Computed values

Task: estimate the HSE06 hybrid DFT result for the (100) surface of Cd5STe4 (space group Imm2) (6.7 Å film).
Answer: E_vac − E_VBM 5.87 eV

Q: What does r2SCAN meta-GGA give for the (100) surface of CaAgAsO4 (space group I-4) (13.9 Å film)?
A: The E_vac − E_VBM is 5.86 eV.

Task: estimate the r²SCAN+rVV10 result for a two-dimensional (2D) nanosheet of ordered WSe₀.₅Te₁.₅ (space group Pmc2₁) (layer number N = 1) (remark: doubtful).
Answer: E_vac − E_VBM 4.81 eV

Q: What does TASK give for a (11-20)-oriented surface of BaMgAsH (space group P3m1) (9.0 Å slab)?
A: The E_vac − E_VBM is 4.07 eV.

Q: What does HSE06 hybrid DFT give for a (001)-oriented surface of Y₂SnTe₄ (space group C2/m) (13.5 Å slab)?
A: The E_vac − E_VBM is 5.39 eV.

Task: estimate the DFT-LDA result for the (001) surface of CaCO3-IIIb (space group P-1) (12.4 Å film).
Answer: E_vac − E_VBM 6.10 eV

Task: estimate the r2SCAN meta-GGA result for a (100)-oriented surface of ordered Mg₀.₄Cd₀.₆S₀.₂Te₀.₈ (space group Imm2) (4.5 Å slab).
Answer: E_vac − E_VBM 6.03 eV

Task: estimate the r²SCAN+SOC result for a (001)-oriented surface of ullmannite-type IrBiTe (13.0 Å slab).
Answer: E_vac − E_VBM 4.58 eV